* MgPd2Al (Fm-3m, cubic): PBEsol formation energy -0.8 eV/atom